DFT results

| Compound | Symmetry | Case | Theory | Remark | Substitution energy E_sub [eV] |
|---|---|---|---|---|---|
| VMgO3 | Cmcm | Sc-for-vanadium substitution, 1-in-8 replacement | AM05 | doubtful: it includes the strain energy of another functional's geometry | -2.10 |